{"formula": "MnCoAl2", "sg": "P4/mmm, #123", "xc": "PBEsol", "theoretical density [g cm⁻³]": 5.918, "average nearest-neighbor distance [Å]": 2.482, "lattice parameter a [Å]": 4.076, "unit cell dimension c [Å]": 2.835, "mean bond length between the Mn site and its 8 nearest neighbours [Å]": 2.482}